DFT results

NaTl3Ce2S6 in C2/m by r2SCAN+rVV10 -> Tl 6s orbital occupancy per atom 1.9, normalized first moment of the occupied Tl 6s projected density of states about the VBM -3.90 eV, Tl 6p orbital occupancy per atom 0.9, Ce 5d orbital occupancy per atom 2.1, Ce 4f orbital occupancy per atom 1.0, normalized first moment of the occupied Ce 4f projected density of states about the VBM -1.02 eV